First-principles data

post-reaction complex for the gas-phase ligand metathesis MoOCl3 + Zn(C2H5)2 → MoO(C2H5)Cl2 + Zn(C2H5)Cl, spin multiplicity 2 by ωB97X-D3(BJ) → r(Zn–Cl) for the bond made in the reaction 2.29 Å, Mayer bond order for the zinc–chlorine bond established in the course of the reaction 0.54
post-reaction complex for the gas-phase ligand metathesis SiCl2(CH2CH3)2 + Zn(C2H5)2 → SiCl(CH2CH3)3 + Zn(C2H5)Cl, total electron spin 0 by ωB97X-D3(BJ) → r(Zn–Cl) for the bond made in the reaction 2.14 Å, Mayer bond order for the zinc–chlorine bond established in the course of the reaction 0.92
prereaction complex for the ligand exchange VCl4(g) + Zn(C2H5)2(g) → V(C2H5)Cl3(g) + Zn(C2H5)Cl(g), spin multiplicity 2 by ωB97X-D3(BJ) → r(Zn–Cl) for the bond made in the reaction 3.06 Å, Mayer bond order for the zinc–chlorine bond established in the course of the reaction 0.05